Computed values

According to r2SCAN, Sc2Ag2Cu2InSn [P-4m2] has a bulk modulus of 102 GPa. At the MACE-MPA-0 (machine-learned potential) level, IrRu4Ag [P3m1, No. 156] shows a bulk modulus of 254 GPa. According to PET-OMAD-S (machine-learned potential), YScCTe [P6_3mc, No. 186] has a bulk modulus of 95 GPa. According to r2SCAN, La3NiN3 [P4/mmm, No. 123] has a bulk modulus of 126 GPa. At the HSE06 level, Hf5Ru3 [P4/mmm] shows a bulk modulus of 173 GPa. According to HISS, ZrMnCoSn [F-43m, No. 216] has a bulk modulus of 188 GPa. At the MACE-MPA-0 (machine-learned potential) level, Ni3O8 [R-3] shows a bulk modulus of 128 GPa. According to r2SCAN, Ti2BiAs [R-3m, No. 166] (same cell size and shape as Zr2BiAs) has a bulk modulus of 48 GPa. According to r2SCAN, LuOH [R-3m] has a bulk modulus of 132 GPa. According to PET-OMat-S (machine-learned potential), Lu2IrCrO8 [Cmmm] has a bulk modulus of 151 GPa. According to r2SCAN, Pt10PbGe [Pmmm, No. 47] has a bulk modulus of 223 GPa. At the PET-OMat-S (machine-learned potential) level, LiIrNiGa [F-43m, No. 216] (same cell size and shape as MgIrNiGa) shows a bulk modulus of 92 GPa.